DFT results

[r2SCAN meta-GGA] MgAg₂Ga₂ (R-3m, No. 166): reflectivity at 450 nm = 78 %, reflectivity at 550 nm = 73 %, reflectivity at 633 nm = 69 %, reflectivity at 650 nm = 68 %
[r2SCAN meta-GGA] PuSn3 (Pm-3m): reflectivity at 450 nm = 63 %, reflectivity at 550 nm = 71 %, reflectivity at 633 nm = 71 %, reflectivity at 650 nm = 71 %
[r2SCAN meta-GGA] TaNb₄Rh₅ (P4/mmm, No. 123): reflectivity at 450 nm = 61 %, reflectivity at 550 nm = 64 %, reflectivity at 633 nm = 60 %, reflectivity at 650 nm = 59 %
[r2SCAN meta-GGA] Hf2Cu2Ga (P4/mbm): reflectivity at 450 nm = 53 %, reflectivity at 550 nm = 54 %, reflectivity at 633 nm = 55 %, reflectivity at 650 nm = 55 %
[r2SCAN meta-GGA] Co₄Ni₄Ir (I4/mmm, No. 139): reflectivity at 450 nm = 64 %, reflectivity at 550 nm = 65 %, reflectivity at 633 nm = 68 %, reflectivity at 650 nm = 69 %
[r2SCAN meta-GGA] TaNbGe2As2 (P4mm): reflectivity at 450 nm = 50 %, reflectivity at 550 nm = 48 %, reflectivity at 633 nm = 47 %, reflectivity at 650 nm = 47 %
[r2SCAN meta-GGA] AuSnP₂ (C2/m, No. 12): reflectivity at 450 nm = 48 %, reflectivity at 550 nm = 48 %, reflectivity at 633 nm = 48 %, reflectivity at 650 nm = 48 %
[r2SCAN meta-GGA] BaCu₂Zn₂As₃ (Cmcm, No. 63): reflectivity at 450 nm = 44 %, reflectivity at 550 nm = 41 %, reflectivity at 633 nm = 35 %, reflectivity at 650 nm = 33 %
[r²SCAN+rVV10] BaSn₆Bi₂ (C2/m, No. 12): reflectivity at 450 nm = 66 %, reflectivity at 550 nm = 66 %, reflectivity at 633 nm = 66 %, reflectivity at 650 nm = 66 %
[r²SCAN+rVV10] Y₆GeTe₅ (C2/m, No. 12): reflectivity at 450 nm = 26 %, reflectivity at 550 nm = 25 %, reflectivity at 633 nm = 21 %, reflectivity at 650 nm = 19 %
[r2SCAN meta-GGA] CaCuZn (Imm2, No. 44): reflectivity at 450 nm = 65 %, reflectivity at 550 nm = 71 %, reflectivity at 633 nm = 70 %, reflectivity at 650 nm = 69 %
[r2SCAN meta-GGA] primitive tetragonal LuRh₄B₄: reflectivity at 450 nm = 53 %, reflectivity at 550 nm = 51 %, reflectivity at 633 nm = 55 %, reflectivity at 650 nm = 56 %
[r2SCAN meta-GGA] Sr₃Cu₄Zn₄ (C2/m, No. 12): reflectivity at 450 nm = 64 %, reflectivity at 550 nm = 73 %, reflectivity at 633 nm = 74 %, reflectivity at 650 nm = 74 %
[r2SCAN meta-GGA] BaAu₄Ge₂ (C2/m, No. 12): reflectivity at 450 nm = 49 %, reflectivity at 550 nm = 55 %, reflectivity at 633 nm = 54 %, reflectivity at 650 nm = 54 %
[r2SCAN meta-GGA] Ba₂Zn₅Ga₃ (P-4m2, No. 115): reflectivity at 450 nm = 57 %, reflectivity at 550 nm = 57 %, reflectivity at 633 nm = 59 %, reflectivity at 650 nm = 60 %
[r2SCAN meta-GGA] Ti₂NbGe (P4/mmm, No. 123): reflectivity at 450 nm = 52 %, reflectivity at 550 nm = 57 %, reflectivity at 633 nm = 57 %, reflectivity at 650 nm = 57 %